DFT results

## Ta2CN (Cmc2_1), neutral vacant Ta site, 32-site supercell, all Δμ = 0 relative to the elemental phases
PET-OMat-S (machine-learned potential) results
ΔEf: 4.8 eV

## Ca2AuGe2 (C2/m), Sr replacing Ca (11-fold site), substitution level 1/12
BEEF-vdW results
mean density of states in a window of roughly ±0.4 eV centred on EF: 0.313 states/eV per atom

## RuSn2 (I4/mcm)
DFT-r2SCAN results
formation energy: -0.1 eV per atom

## Cs2AgFeCl6 double perovskite, (1 1 0) face, 7.1 Å slab
DFT-r2SCAN results
remark: not the ground state
maximum atom-resolved spin moment: 3.979 Bohr magnetons

## Ni6SiS2 (I4mm), (1 0 0) face, 3.5 Å slab
HISS results
work function: 5.0 eV

## In3Al5P8 (R3m), Sb replacing P (site 1 of 8), substitution level 1/24
PET-MAD-S 1.6 (machine-learned potential) results
substitution energy: 1.3 eV

## Ni5Cu7 (P3m1), Pd replacing Cu (site 1 of 7), 4.76% Pd doping
DFT-r2SCAN results
mean density of states in a window of roughly ±0.4 eV centred on EF: 0.730 states/eV per atom
spin polarization near the Fermi level: -54.52 %
net spin magnetic moment per cell: 8.876 Bohr magnetons
maximum atom-resolved spin moment: 0.702 Bohr magnetons

## Sr3Ni4Ge4 (I-43m), neutral vacant Sr site, 33-site supercell, all Δμ = 0 relative to the elemental phases
optB86b-vdW results
remark: doubtful: it includes the strain energy of another functional's geometry
ΔEf: 2.1 eV

## Ga3P2As (P63mc), neutral As vacancy, 36-atom cell
DFT (LDA) results
remark: doubtful
net spin magnetic moment per cell: 0.463 Bohr magnetons
maximum atom-resolved spin moment: 0.096 Bohr magnetons

## Pd2Au3In (Fddd), Ga replacing In, 25% Ga doping
AM05 results
mean density of states in a window of roughly ±0.4 eV centred on EF: 0.361 states/eV per atom

## TaW3S7Te (P3m1)
MS0 results
mean density of states in a window of roughly ±0.4 eV centred on EF: 0.226 states/eV per atom

## AgInSeTe (R3m), (11-20) face, 6.7 Å slab
DFT-PBEsol results
ionization energy: 5.1 eV

## V2IrCoSi2 (Pm)
DFT-HSE06 results
computed largest spacing between adjacent energy levels near the Fermi level: 1.135 eV
computed E_LUMO − E_HOMO: 1.135 eV

## PdSnSe4, neutral antisite Se on the Sn sublattice in a sheet, supercell of 36 atoms
MS-B86bl results
electron affinity: 4.8 eV

## FrLuS2 (P6_3/mmc), (11-20) face, 4.0 Å slab
DFT-r2SCAN results
electron affinity: 1.8 eV

## 1T-VS2, W replacing vanadium, substitution level 1/9
DFT (LDA) results
mean density of states in a window of roughly ±0.4 eV centred on EF: 0.586 states/eV per atom
net spin magnetic moment per cell: 0.009 Bohr magnetons
maximum atom-resolved spin moment: 0.002 Bohr magnetons